Computed values

| Formula | System | Theory | Remark | Result |
|---|---|---|---|---|
| homonuclear pair of neutral zinc atoms in isolation | lowest electronic state found, relative to the separate atoms | scalar-relativistic r²SCAN | not checked against measurements | interatomic potential energy U(r) at r = 1.2 Å 39.23 eV; interatomic potential energy U(r) at r = 1.3 Å 25.24 eV; interatomic potential energy U(r) at r = 1.4 Å 16.61 eV; interatomic potential energy U(r) at r = 1.5 Å 10.94 eV; interatomic potential energy U(r) at r = 1.6 Å 7.239 eV; interatomic potential energy U(r) at r = 1.8 Å 3.181 eV |
| S + W system (two neutral atoms in free space) | lowest electronic state found, relative to the separate atoms | scalar-relativistic r²SCAN | not checked against measurements; lacks spin-orbit coupling, which matters here | interatomic potential energy U(r) at r = 1.5 Å 8.376 eV; interatomic potential energy U(r) at r = 1.6 Å 2.788 eV; interatomic potential energy U(r) at r = 1.8 Å -2.827 eV; interatomic potential energy U(r) at r = 2 Å -4.487 eV |